Within LAK on r2SCAN geometries, an In atom (bonded to 6 O; to 5 O without the defect; 2.62 Å from the defect) at interstitial H (charge -1; as a hydroxyl; nearest metals In at 2.6 Å, In at 2.6 Å, In at 3.2 Å, Ga at 3.3 Å and Zn at 3.7 Å) in amorphous InGaZnO_x (In/Ga/Zn molar ratio 3/1/1) (remark: such values missed their lab check, which had only other elements; a learned potential made the glass; metals trap two of the electrons, and in HSE06 such forms are almost never as stable as charge +1) is found to have a quadrupole coupling C_Q of ¹¹⁵In of -270 MHz. Within r2SCAN with semicore states, an In atom (bonded to 5 O at 2.06 to 2.27 Å) (the lower in coupling of 2 such) in InGaZnO4 in a low-density amorphous state at 5.24 g/cm³ (defect-free, quenched sample 5) (remark: such values missed their lab check, which had only other elements; a learned potential made the glass) is found to have a quadrupole coupling C_Q of ¹¹⁵In of 118 MHz. Within LAK on r2SCAN geometries, an In atom (bonded to 6 O; 3.15 Å from the defect) at interstitial H (charge -1; as H on metal; nearest metals In at 1.9 Å, In at 2.2 Å, In at 2.6 Å, In at 3.2 Å and In at 3.3 Å) in amorphous InGaZnO_x (In/Ga/Zn molar ratio 10/1/1) (remark: such values missed their lab check, which had only other elements; a learned potential made the glass; usually not the lowest form at this charge) is found to have a quadrupole coupling C_Q of ¹¹⁵In of 98 MHz. An In atom (bonded to 5 O and 1 H; to 6 O without the defect; 1.96 Å from the defect) at an O vacancy holding two H (charge 0; as two H on metals; the missing O was bonded to 3 In and 1 Ga; nearest metals Ga at 1.9 Å, In at 2.2 Å, In at 2.3 Å, In at 2.5 Å and In at 3.4 Å) in non-crystalline In-Ga oxide of metal composition In:Ga = 2:1 was studied in HSE06 on r2SCAN geometries (remark: such values missed their lab check, which had only other elements; a learned potential made the glass), where its quadrupole coupling C_Q of ¹¹⁵In equals -227 MHz. Within LAK on r2SCAN geometries, an In atom (bonded to 5 O; 2.72 Å from the defect) at an O vacancy holding two H (charge +2; as one H on metal and a hydroxyl; the missing O was bonded to 3 In and 1 Zn; nearest metals Zn at 1.9 Å, In at 2.1 Å, In at 2.2 Å, In at 2.4 Å and In at 3.6 Å) in amorphous InGaZnO_x (In/Ga/Zn molar ratio 4/1/1) (remark: such values missed their lab check, which had only other elements; a learned potential made the glass) is found to have a quadrupole coupling C_Q of ¹¹⁵In of 315 MHz. An In atom (with a share of the trapped electrons; neighbours O at 2.07, 2.16 and 2.28 Å; nearest metal In at 3.08 Å; 2.8 Å from the defect) at an O vacancy holding one H (charge -1; as H on metal; the missing O was bonded to 3 In and 1 Zn; nearest metals Zn at 1.8 Å, In at 2.2 Å, In at 2.7 Å, In at 2.8 Å and In at 3.4 Å) in amorphous In-Ga-Zn oxide (In:Ga:Zn = 2:1:1) was studied in HSE06 on r2SCAN geometries (remark: such values missed their lab check, which had only other elements; a learned potential made the glass; it may ionize in a larger cell; metals trap two of the electrons, and in HSE06 such forms are almost never as stable as charge +1), where its quadrupole coupling C_Q of ¹¹⁵In equals 306 MHz and its field-gradient asymmetry η equals 0.67. Within LAK on r2SCAN geometries, an In atom (bonded to 5 O at 2.05 to 2.34 Å) in glassy In2O3 (defect-free, quenched sample 2) (remark: such values missed their lab check, which had only other elements; a learned potential made the glass) is found to have a quadrupole coupling C_Q of ¹¹⁵In of -277 MHz. An In atom (bonded to 6 O at 2.13 to 2.33 Å) in amorphous InGaZnO_x (In/Ga/Zn molar ratio 2/2/1) (defect-free, quenched sample 1) was studied in r2SCAN with semicore states (remark: such values missed their lab check, which had only other elements; a learned potential made the glass; the sign means little, as η is near 1), where its quadrupole coupling C_Q of ¹¹⁵In equals -163 MHz. An In atom (bonded to 5 O; 3.76 Å from the defect) at interstitial H (charge -1; as H on metal; nearest metals In at 1.8 Å, In at 2.1 Å, Zn at 2.5 Å, Ga at 2.5 Å and Zn at 3.2 Å) in amorphous InGaZnO_x (In/Ga/Zn molar ratio 4/2/3) was studied in HSE06 on r2SCAN geometries (remark: such values missed their lab check, which had only other elements; a learned potential made the glass; usually not the lowest form at this charge), where its quadrupole coupling C_Q of ¹¹⁵In equals 162 MHz.